First-principles data

r²SCAN+rVV10 gives HfO2 with the monoclinic P21/c structure, Mg acceptors on 3.12% of the cation sublattice, O-site vacancies (1.56%) providing charge compensation (on a (001) polar-phase template at -1% epitaxial strain, in its own energetically favored orientation, one Hf31MgO63 quasirandom configuration) a mean Z* of Mg of 2.26 e, a mean Z* of Hf of 5.11 e and a mean Z* of O of -2.55 e.
r²SCAN+rVV10 predicts that t-phase ZrO2 (P42/nmc) with 3.12% Mg (cation-site basis) and 1.56% compensating O vacancies (O-site basis) (on a (111) polar-phase template at -1% epitaxial strain, in its own energetically favored orientation, one Zr31MgO63 quasirandom configuration) has a mean Z* of Mg of 2.32 e, a mean Z* of Zr of 5.41 e and a mean Z* of O of -2.70 e.